Ni2Ga [#194]; r2SCAN; formation enthalpy -0.30 eV/atom
Ti4GaSiC2 [#187]; r2SCAN; formation enthalpy -0.86 eV/atom
Ba3ScZr2O9 [P-3m1]; r2SCAN; formation enthalpy -3.41 eV/atom
CdAu2Br8 [C2/c]; r2SCAN+rVV10; formation enthalpy -0.41 eV/atom
SrCoCl4 [#88]; r2SCAN+U+rVV10; formation enthalpy -1.94 eV/atom
MnNi5 [#38]; r2SCAN; formation enthalpy -0.05 eV/atom
MnNi2Cu [#139]; r2SCAN; formation enthalpy -0.10 eV/atom
Ca2AuGa7 [P-4m2]; r2SCAN; formation enthalpy -0.47 eV/atom